crystal & symmetry & theory & calculated energy gap E$_{g}$ in the insulating spin channel [eV] \\
\hline
CoPtO$_{4}$ & #14 & r²SCAN+U & 1.08 \\